Calculated properties

formula	symmetry	case	expt.	functional	remark	result
AgBaGe2Mg	I-4m2	(100) surface, 4.5 Å thick	-	HISS+SOC	doubtful: it includes the strain energy of another functional's geometry	E_surf 0.8 J m⁻²
chalcopyrite MgSiP2	I-42d	Re substituting for Mg, 10% Re	undoped MgSiP2 (chalcopyrite, I-42d): band gap 2.03 eV	r2SCAN meta-GGA	-	theoretical largest spacing between adjacent energy levels near the Fermi level 0.468 eV; theoretical E_LUMO − E_HOMO 0.000 eV
BaCaCuBiO5	P4mm	-	-	r2SCAN meta-GGA	-	density of electronic states g(E) within roughly 0.4 eV on either side of the Fermi level 0.197 states/eV per atom; maximum local spin moment 0.000 μ_B
Ba2InO6Ru	Fm-3m	Cd_In defect, substitution level 1/4	-	r2SCAN+rVV10	not the ground state	total magnetization of the cell 11 μ_B; maximum local spin moment 1.752 μ_B